DFT results

r2SCAN+rVV10 run on wurtzite AlN with Lu on 8.33% of the cation sites, (0001) film at +2% biaxial strain, one quasi-random Al44Lu4N48 cell finished: volume per cation = 22.15 Å³, c/a axial ratio = 1.533, ⟨u⟩ = 0.3910, mean biaxial stress (tension positive) = 7.9 GPa
r2SCAN+rVV10 run on polar o-phase of HfO₂ (Pca2₁), (001) orientation, 0% biaxial strain, uniform P reversal, +P → tetragonal → -P finished: volume per cation site (TS) = 33.17 Å³, calculated E_gap (at the transition state) = 5.30 eV
r2SCAN+rVV10 run on polar orthorhombic (Pca21) Hf0.5Zr0.5O2 with Gd on 6.25% of the cation sites and compensating vacancies on 1.56% of the O sites, (111) film at -2% biaxial strain, one quasi-random Hf15Zr15Gd2O63 cell, uniform polarization reversal with the polar and spacer layers swapping roles (remark: 4f levels left out) finished: volume per cation site (TS) = 33.44 Å³, calculated E_gap (at the transition state) = 4.00 eV
r2SCAN+rVV10 run on Al–Ti co-doped polar o-phase ZrO₂ (Pca2_1) with Al on 12.5% and Ti on 6.25% of cation sites, compensated by vacancies on 3.12% of O sites, stress-free, single Zr₂₆Al₄Ti₂O₆₂ special quasirandom structure, lowest-barrier path found without constraints for polarization reversal in 32 formula units finished: volume per cation site (TS) = 33.02 Å³, calculated E_gap (at the transition state) = 3.41 eV